DFT (r2SCAN) run on alpha-quartz O2Si (P3_221, no. 154), K–C defect pair (K_i–C_O), most stable geometry for each charge state (remark: the supercell may bias an open shell's anisotropy; not checked against measurements) finished: slope of the defect formation energy versus biaxial strain in the (001) plane (tensile positive) for charge state 0 = -143 meV/%, strain derivative of the defect formation energy for uniaxial stress along [100] (tensile strain positive), charge state 0, minimum over defect orientations = -79 meV/%, strain derivative of the defect formation energy for uniaxial stress along [100] (tensile strain positive), charge state 0, maximum over defect orientations = -22 meV/%